DFT results

According to rev-vdW-DF2, AsTeSe (space group C2/m) has a V/N of 28.0 Å^3/atom.